First-principles data

[DFT-HSE06] Mo vacancy in free-standing monolayer 2H-MoS₂ under 4% biaxial tensile strain (remark: a charge is only barely stable): stable charge state at midgap Fermi level = 0.00 e, maximum stable charge state = 1 e, lowest stable charge state = -1 e
[r²SCAN+rVV10] Se-for-S substitution in a freestanding 2H-phase WS₂ monolayer: stable charge state at midgap Fermi level = 0.00 e
[dielectric-dependent range-separated hybrid r²SCAN] C on Se's site in free-standing monolayer WSe2 (2H) under 2% biaxial tension: stable charge state at midgap Fermi level = 0.00 e, maximum stable charge state = 0.00 e, lowest stable charge state = -1 e